DFT results

crystal, space group, method, result
BeHfTe, P4/nmm, r2SCAN, volume 22.5 Å³ per atom
Sn2Ta2O7, C2/c, r²SCAN+rVV10, shear modulus 58 GPa; Young's modulus 147 GPa